Computed values

mBEEF predicts that LaPd4Al3 [C2/m, no. 12] has a power reflection coefficient at 589 nm of 65.78 %, a RI at 589 nm of 1.307, an extinction coefficient at 589 nm of 3.155, a RI at 193 nm of 1.467 and an extinction coefficient at 193 nm of 1.644.